DFT results

crystal & symmetry & method & result \\
\hline
tetragonal Bi2 Ge2 Pt7 Zn1 & I4/mmm, No. 139 & r²SCAN & shortest Pt–Ge distance 2.42 Å; shortest Pt–Zn distance 2.78 Å; shortest Pt–Bi distance 2.82 Å \\
hexagonal Hf1 In1 Pd1 & P$\bar{6}$2c, No. 190 & r²SCAN & shortest Pd–In distance 2.69 Å; shortest Hf–Pd distance 2.84 Å \\
tetragonal Fe1 La2 Mg1 Y1 & P4/mmm, No. 123 & r²SCAN & shortest La–Fe distance 2.59 Å; shortest Y–Fe distance 2.77 Å; shortest Y–Mg distance 3.66 Å \\
orthorhombic Al1 Ca1 Ga1 & Pnma, No. 62 & r²SCAN & shortest Ga–Al distance 2.64 Å; shortest Ca–Al distance 3.11 Å \\
orthorhombic Cu1 Mg6 Pd5 & Immm, No. 71 & r²SCAN & shortest Mg–Pd distance 2.71 Å; shortest Mg–Cu distance 2.73 Å \\
BaLa2Ni4Ga2 & C2/m & r²SCAN & shortest Ni–Ga distance 2.40 Å; shortest La–Ni distance 2.94 Å; shortest Ba–Ni distance 2.99 Å \\
hexagonal Al3 Sr1 & P6$_3$/mmc, No. 194 & r²SCAN & nearest-neighbour spacing d(Al–Al) 2.76 Å; shortest Sr–Al distance 3.35 Å \\
orthorhombic Co1 Ir2 Sr2 & Immm, No. 71 & r²SCAN & nearest-neighbour spacing d(Ir–Ir) 2.51 Å; shortest Co–Ir distance 2.56 Å; shortest Sr–Ir distance 3.16 Å \\
orthorhombic Ca1 Ni1 Rh1 & Imma, No. 74 & r²SCAN & nearest-neighbour spacing d(Ni–Ni) 2.52 Å; shortest Ni–Rh distance 2.58 Å; shortest Ca–Ni distance 2.99 Å \\
tetragonal Ga1 In1 Y2 & P4/mmm, No. 123 & r²SCAN & shortest Y–Ga distance 3.10 Å; shortest Y–In distance 3.28 Å \\
cubic Cl6 Po1 Rb2 & Fm$\bar{3}$m, No. 225 & r2SCAN+rVV10 & shortest Po–Cl distance 2.60 Å; shortest Rb–Cl distance 3.62 Å \\
orthorhombic Au1 Ce1 Se3 Tl1 & Cmcm, No. 63 & r2SCAN+rVV10 & shortest Au–Se distance 2.56 Å; shortest Ce–Se distance 2.88 Å; shortest Tl–Se distance 3.29 Å \\
monoclinic Br8 Cd2 Pd1 Rb2 & C2/m, No. 12 & r2SCAN+rVV10 & shortest Pd–Br distance 2.45 Å; shortest Cd–Br distance 2.57 Å; shortest Rb–Br distance 3.36 Å \\
tetragonal As1 Li1 N1 Pa1 & P4/nmm, No. 129 & r²SCAN & shortest Pa–N distance 2.28 Å; shortest Li–As distance 2.57 Å \\
monoclinic Cl6 Cs1 Pu1 Tl2 & P2$_1$/c, No. 14 & r2SCAN+U & shortest Pu–Cl distance 2.73 Å; shortest Tl–Cl distance 3.14 Å; shortest Cs–Cl distance 3.37 Å \\
CoRh3Ir12 & P4/mmm & r²SCAN & shortest Co–Ir distance 2.68 Å; nearest-neighbour spacing d(Ir–Ir) 2.68 Å; shortest Rh–Ir distance 2.70 Å \\